Simulation summary

Calculations on tetragonal Ca$_{3}$AsBrCl$_{2}$ in P4/mmm, #123 (constrained to the Ca$_{3}$PBrCl$_{2}$ lattice) with GGA-PBEsol yield an elastic constant C$_{33}$ of 115.5 GPa, an elastic constant C$_{44}$ of 19.44 GPa, a ν (Hill average) of 0.247, a polycrystalline longitudinal sound velocity of 5.165 km/s, a polycrystalline transverse sound velocity of 2.992 km/s and a Debye temperature from elastic wave velocities of 332.4 K. With GGA-PBEsol, we obtain for LiCuSe in P63/mmc an elastic constant C$_{33}$ of 38.07 GPa, an elastic constant C$_{44}$ of 9.85 GPa, a ν (Hill average) of 0.348, a polycrystalline longitudinal sound velocity of 3.833 km/s, a polycrystalline transverse sound velocity of 1.851 km/s and a Debye temperature from elastic wave velocities of 244.6 K. With HSEsol, we obtain for trigonal intermetallic SrScIr$_{2}$Ga$_{2}$ in P$\bar{3}$m1, #164 an elastic constant C$_{33}$ of 115.8 GPa, an elastic constant C$_{44}$ of 41.61 GPa, a ν (Hill average) of 0.271, a polycrystalline longitudinal sound velocity of 4.116 km/s, a polycrystalline transverse sound velocity of 2.307 km/s and a Debye temperature from elastic wave velocities of 282.3 K. Calculations on hexagonal intermetallic Ti$_{2}$Mn$_{3}$Au in P6$_{3}$/mmc, #194 with GGA-PBEsol yield an elastic constant C$_{33}$ of 302.4 GPa, an elastic constant C$_{44}$ of 64.42 GPa, a ν (Hill average) of 0.352, a polycrystalline longitudinal sound velocity of 5.729 km/s, a polycrystalline transverse sound velocity of 2.739 km/s and a Debye temperature from elastic wave velocities of 386.6 K. With LDA, we obtain for hexagonal Y$_{6}$FeAs$_{2}$ (yttrium iron arsenide) in P$\bar{6}$2m, #189 an elastic constant C$_{33}$ of 110.0 GPa, an elastic constant C$_{44}$ of 50.50 GPa, a highest spin magnetic moment among all atomic sites of 0.000 μB, a ν (Hill average) of 0.289, a polycrystalline longitudinal sound velocity of 4.538 km/s and a polycrystalline transverse sound velocity of 2.471 km/s. With GGA-PBEsol, we obtain for Nb2CuCS2 in P3m1 an elastic constant C$_{33}$ of 316.8 GPa, an elastic constant C$_{44}$ of 71.17 GPa, a ν (Hill average) of 0.301, a polycrystalline longitudinal sound velocity of 6.669 km/s, a polycrystalline transverse sound velocity of 3.556 km/s and a Debye temperature from elastic wave velocities of 487.7 K. With r²SCAN, we obtain for tetragonal niobium(II) sulfide in P4/nmm, #129 an elastic constant C$_{33}$ of 113.2 GPa, an elastic constant C$_{44}$ of 38.57 GPa, a ν (Hill average) of 0.279, a polycrystalline longitudinal sound velocity of 5.500 km/s, a polycrystalline transverse sound velocity of 3.045 km/s and a Debye temperature from elastic wave velocities of 401.4 K. With rev-vdW-DF2, we obtain for CH4N2Te in P4/nmm an elastic constant C$_{33}$ of 48.79 GPa, an elastic constant C$_{44}$ of 7.05 GPa and a ν (Hill average) of 0.306. Calculations on tetragonal intermetallic Ni$_{4}$CoAl$_{5}$ in P4/mmm, #123 with r²SCAN yield an elastic constant C$_{33}$ of 226.0 GPa, an elastic constant C$_{44}$ of 135.0 GPa, a ν (Hill average) of 0.300, a polycrystalline longitudinal sound velocity of 6.914 km/s, a polycrystalline transverse sound velocity of 3.697 km/s and a Debye temperature from elastic wave velocities of 542.5 K. Calculations on hexagonal KYbS$_{2}$ (potassium ytterbium sulfide) in P6$_{3}$/mmc, #194 with HSE yield an elastic constant C$_{33}$ of 86.31 GPa, an elastic constant C$_{44}$ of 25.89 GPa, a ν (Hill average) of 0.235, a polycrystalline longitudinal sound velocity of 4.402 km/s, a polycrystalline transverse sound velocity of 2.590 km/s and a Debye temperature from elastic wave velocities of 292.8 K. With r²SCAN, we obtain for trigonal intermetallic Pt$_{2}$Ni$_{3}$Pb$_{4}$ in P3m1, #156 an elastic constant C$_{33}$ of 208.6 GPa, an elastic constant C$_{44}$ of 39.79 GPa, a ν (Hill average) of 0.343, a polycrystalline longitudinal sound velocity of 3.497 km/s, a polycrystalline transverse sound velocity of 1.709 km/s and a Debye temperature from elastic wave velocities of 214.1 K. Calculations on trigonal Ti$_{3}$C$_{2}$ (titanium carbide) in P$\bar{3}$m1, #164 with HSE yield an elastic constant C$_{33}$ of 272.6 GPa, an elastic constant C$_{44}$ of 25.01 GPa, a ν (Hill average) of 0.357, a polycrystalline longitudinal sound velocity of 7.208 km/s, a polycrystalline transverse sound velocity of 3.396 km/s and a Debye temperature from elastic wave velocities of 498.5 K.